Computed values

* TiReS3Se (P3m1): PBE+D3(BJ) E_f -0.78 eV atom⁻¹
* Ge5SnN8 (I-4): PET-OMat-S (machine-learned potential) E_f 0.03 eV atom⁻¹
* Zn2SSe (Cm): PET-OMat-S+D3(BJ) (machine-learned potential) E_f -0.76 eV atom⁻¹
* monoclinic molybdenum chromium selenide (MoCrSe₆) (Pm): PBE+D3(BJ) E_f 0.05 eV atom⁻¹
* rhombohedral Li-Pd compound Li₂Pd (R3m): PET-OMAD-S (machine-learned potential) E_f -0.27 eV atom⁻¹
* tetragonal indium gallium aluminum arsenide (In₂GaAlAs₄) (P4̄m2): LDA E_f -0.28 eV atom⁻¹
* tetragonal hafnium zirconium tin sulfide (HfZr₂SnS₈) (I4̄): r2SCAN (remark: doubtful: it includes the strain energy of another functional's geometry) E_f -1.31 eV atom⁻¹
* filled skutterudite Os₄LaSb₁₂: AM05 (remark: doubtful: it includes the strain energy of another functional's geometry) E_f -0.20 eV atom⁻¹